Computed values

Mg3Cd3Se2Te4 [P3m1], V substituting for Cd (site 1 of 3), 1 in 9 by PBEsol => net magnetic moment of the simulation cell (spin only) 3 Bohr magnetons, maximum spin magnetic moment on a single atom 2.402 Bohr magnetons
tetragonal magnesium aluminum selenide (MgAl2Se4) [I-4], arsenic-on-selenium substitution, substitution level 1/20 by EV93 => net magnetic moment of the simulation cell (spin only) 0.993 Bohr magnetons, maximum spin magnetic moment on a single atom 0.376 Bohr magnetons
rhombohedral barium hafnium oxide (Ba4HfO6) [R-3c], antimony-on-hafnium substitution, substitution level 1/4 by r²SCAN => net magnetic moment of the simulation cell (spin only) 1 Bohr magnetons, maximum spin magnetic moment on a single atom 0.187 Bohr magnetons
KAuSe [Cmcm], Hg substituting for Au, 1 in 8 by PBEsol => net magnetic moment of the simulation cell (spin only) 1 Bohr magnetons, maximum spin magnetic moment on a single atom 0.197 Bohr magnetons
cubic magnesium indium chloride (MgInCl3) [Pm-3m], neutral chlorine antisite on the indium site, calculated in a cell of 40 atoms by PBEsol (remark: doubtful: the moment doesn't fit the electron count, so bands are partly filled on this k-mesh) => net magnetic moment of the simulation cell (spin only) 1.068 Bohr magnetons, maximum spin magnetic moment on a single atom 0.663 Bohr magnetons
tetragonal barium zirconium nitride (BaZrN2) [I-42d], carbon-on-nitrogen substitution, 6.25% C-doped by PBEsol => net magnetic moment of the simulation cell (spin only) 0.991 Bohr magnetons, maximum spin magnetic moment on a single atom 0.380 Bohr magnetons
trigonal Co-In compound Co2In3 [P-3m1], iron-on-cobalt substitution, substitution level 1/12 by PBEsol (remark: doubtful) => net magnetic moment of the simulation cell (spin only) 6.478 Bohr magnetons
SiC2N4 [Pn-3m], Mo substituting for Si, 1 in 8 by vdW-DF-C09 => net magnetic moment of the simulation cell (spin only) 2 Bohr magnetons, maximum spin magnetic moment on a single atom 1.114 Bohr magnetons